r2SCAN+rVV10 run on clean Si(001)-2×1, strained by +1.5% in its plane, neutral P atom on Si's site, cell area 2.44 nm² (remark: the reference's carrier lies at the surface, so it depends on that one's depth) finished: change in the cell's outward dipole (with P in the top atomic layer, from the slab with P in the ninth atomic layer) = 0.71 e Å, change in the cell's outward dipole (with P in the second atomic layer, from the slab with P in the ninth atomic layer) = 0.65 e Å, change in the cell's outward dipole (with P in the third atomic layer (between the dimer rows), from the slab with P in the ninth atomic layer) = 0.61 e Å, change in the cell's outward dipole (with P in the third atomic layer (under a dimer row), from the slab with P in the ninth atomic layer) = 0.63 e Å, change in the cell's outward dipole (with P in the fourth atomic layer (between the dimer rows), from the slab with P in the ninth atomic layer) = 0.52 e Å, change in the cell's outward dipole (with P in the fourth atomic layer (under a dimer row), from the slab with P in the ninth atomic layer) = 0.57 e Å
hybrid DFT (HSE06) run on wurtzite AlN (space group P63mc), Y on Al's site next to interstitial N, charge 0, spin 1/2, about Cs symmetry, nucleus: Al with 5 N at 1.88 to 1.91 Å, 1.9 Å from the atom with the most spin finished: ²⁷Al CQ = 7.54 MHz, quadrupole asymmetry parameter = 0.70, N↑ − N↓ in the atom's Voronoi cell = -0.005 electrons, local s-channel spin population (PAW-sphere projection) = -0.001 electrons, p-orbital spin population in the atom's PAW sphere = -0.004 electrons, integrated d spin density inside the atomic PAW sphere = -0.001 electrons
DFT (r2SCAN) run on AlP (space group F-43m), under uniaxial tension along [100], all other stress components relaxed finished: true stress at 30% tensile strain = 32.8 GPa
r2SCAN+rVV10 run on bare Mo(110) surface, band of the symmetric Mo-O stretch of OH bonded to three Mo (one mode per cell) at the reacting site before the step OH* → O* + H* (earlier: OH is adsorbed alone), 1.1 nm² surface cell finished: ⟨d⟩ of the stretching bonds = 2.177 angstrom, axial component of the bond's Cartesian interatomic force constant = 6.2 eV/Å²